Simulation summary

Crystal & Space group & Case & Method & Absorption edge at α = 10 μm⁻¹ [eV] & Reflectance at 589 nm [%] & RI at 589 nm & Imaginary part of the refractive index at 589 nm & RI at 193 nm & Imaginary part of the refractive index at 193 nm & lab value \\
\hline
Au2ZnSiS2Te2 & C2 & - & hybrid DFT (HSE06) & 2.588 & 28.62 & 3.301 & 0.001 & 1.851 & 1.956 & - \\
Al$_5$InSb$_2$As$_4$ & #156 & - & revTPSS & 2.296 & 36.13 & 3.995 & 0.262 & 0.987 & 2.453 & - \\
SrAg2SnS3Se & P2 & - & MN15 & 4.219 & 16.47 & 2.366 & 0.000 & 2.625 & 1.302 & - \\
ordered Y$_3$Sc$_{0.5}$In$_{0.5}$N$_4$ & #10 & - & SOGGA11-X & 3.802 & 19.33 & 2.569 & 0.000 & 2.606 & 1.126 & - \\
LaSO & Cmce & - & GW (G0W0@HSE06) & 5.156 & 14.44 & 2.226 & 0.000 & 3.264 & 0.873 & - \\
zircon-type scandium orthovanadate & #141 & -3.6% [001] uniaxial strain & hybrid DFT (HSE06) & 5.354 & 12.86 & 2.118 & 0.000 & 2.577 & 1.004 & - \\
ordered CuIn$_{0.5}$Al$_{0.5}$S$_{0.5}$Se$_{1.5}$ & #1 & - & hybrid DFT (HSE06) & 2.960 & 22.64 & 2.793 & 0.235 & 2.349 & 1.623 & - \\
ordered K$_2$Na$_{0.5}$Li$_{0.5}$BP$_2$ & #8 & at a pressure of 2 GPa & hybrid DFT (HSE06) & 3.001 & 18.15 & 2.484 & 0.000 & 1.854 & 1.220 & - \\
chalcopyrite cadmium germanium diphosphide & #122 & - & DFT (LDA) & 1.708 & 43.66 & 4.289 & 1.573 & 1.341 & 2.483 & refractive index 3.15 (chalcopyrite, at 10600 nm) \\
ilmenite-type zinc tin trioxide & #148 & applied [11$\bar{2}$0]–[0001] shear of +1.5% & DFT (r2SCAN) & 3.788 & 12.75 & 2.111 & 0.001 & 2.143 & 0.690 & - \\
Al$_4$SiO$_4$ & #36 & - & r2SCANh & 4.617 & 11.53 & 2.028 & 0.000 & 1.639 & 1.590 & - \\
HfOI2 & R3m & at 1.5 GPa & PBE0 & 3.961 & 21.25 & 2.710 & 0.000 & 2.066 & 1.375 & - \\
Sr$_5$BiPO$_2$ & #8 & - & DFT (r2SCAN) & 2.204 & 28.87 & 3.285 & 0.336 & 1.382 & 1.333 & - \\
Mg$_2$Cd$_5$S$_5$Se$_2$ & #8 & - & DFT-PBEsol & 2.800 & 21.09 & 2.668 & 0.265 & 2.162 & 1.597 & - \\
cubic antiperovskite Ca$_3$GeO & #221 & biaxially strained by +1% in the (001) plane & hybrid DFT (HSE06) & 1.591 & 34.83 & 3.509 & 1.099 & 0.891 & 1.390 & - \\
SeO$_3$ (selenium(VI) oxide) & #114 & - & r2SCAN+D3(BJ) & 3.912 & 11.19 & 2.005 & 0.000 & 1.973 & 0.366 & - \\